Calculated properties

compound & space group & case & method & remark & result \\
\hline
La3Cu3Bi4 & I-43d & interstitial Al & r²SCAN+rVV10, against HSE06's band edges & - & distance of the deepest charge transition level from the closer band edge 0.25 eV \\
tetragonal lanthanum vanadate & - & Na atom occupying a La lattice site & r²SCAN, against HSE06's band edges & - & distance of the deepest charge transition level from the closer band edge 1.46 eV; defect emission peak energy 2.41 eV; classical barrier for nonradiative carrier capture 2.05 eV \\
cubic indium arsenide & F$\bar{4}$3m, No. 216 & Mg atom occupying an In lattice site & a hydrogen-like model (on r²SCAN+rVV10's band mass) & a hydrogen-like estimate & distance of the deepest charge transition level from the closer band edge 0.02 eV; ionisation energy of the Mg acceptor (E$_{A}$ − E$_{VBM}$) 0.02 eV \\
matlockite (lead chlorofluoride) & P4/nmm, No. 129 & H interstitial & r²SCAN+rVV10, against HSE06's band edges & - & distance of the deepest charge transition level from the closer band edge 1.15 eV; donor level below the CBM 1.15 eV; acceptor level above the VBM 3.37 eV; E$_{f}$(H_i⁺, E$_{F}$ = E$_{VBM}$) -1.05 eV \\
CsOsRe$_{2}$Se$_{4}$Cl$_{3}$ & Cc, No. 9 & As atom occupying a Se lattice site & r²SCAN+rVV10, against HSE06's band edges & - & distance of the deepest charge transition level from the closer band edge 1.18 eV; donor level below the CBM 2.08 eV; acceptor level above the VBM 1.18 eV; classical barrier for nonradiative carrier capture 0.76 eV; acceptor PL peak energy 1.09 eV \\
Sr3MoO6 & R-3 & Ge on Mo's site & r²SCAN, against HSE06's band edges & - & distance of the deepest charge transition level from the closer band edge 1.91 eV \\
SnWO$_{4}$ (tin tungstate) & Pnna, No. 52 & Cu interstitial & r²SCAN, against HSE06's band edges & - & distance of the deepest charge transition level from the closer band edge 0.70 eV \\
PdSe (palladium(II) selenide) & P4$_{2}$/mbc, No. 135 & B interstitial & r²SCAN, against HSE06's band edges & - & distance of the deepest charge transition level from the closer band edge 0.27 eV \\
HoSeBr & Pmmn & interstitial H & r²SCAN+rVV10, against HSE06's band edges & 4f levels left out & distance of the deepest charge transition level from the closer band edge 1.41 eV; donor level below the CBM 1.41 eV; acceptor level above the VBM 1.76 eV; E$_{f}$(H_i⁺, E$_{F}$ = E$_{VBM}$) 0.23 eV \\
ordered Sb$_{2}$Se$_{2.625}$S$_{0.375}$ & P$\bar{1}$, No. 2 & Sn atom occupying a Sb lattice site & r²SCAN+rVV10, against HSE06's band edges & - & distance of the deepest charge transition level from the closer band edge 0.45 eV; donor level below the CBM 1.03 eV; acceptor level above the VBM 0.45 eV; classical barrier for nonradiative carrier capture 0.30 eV; acceptor PL peak energy 0.70 eV \\
ordered In$_{0.5}$GaAl$_{0.5}$O$_{3}$ & C2/c, No. 15 & Ag interstitial & r²SCAN, against HSE06's band edges & - & distance of the deepest charge transition level from the closer band edge 0.75 eV \\
half-Heusler niobium iron antimonide & - & Zr atom occupying a Nb lattice site & a hydrogen-like model (on r²SCAN+rVV10's band mass) & a hydrogen-like estimate & distance of the deepest charge transition level from the closer band edge 0.01 eV; acceptor level above the VBM 0.01 eV \\